Calculated properties

| formula | symmetry | method | Sommerfeld coefficient γ [mJ/(mol K²)] |
|---|---|---|---|
| MgZr₂Re | No. 225 | PBEsol with the coupling to phonons | 8.44 |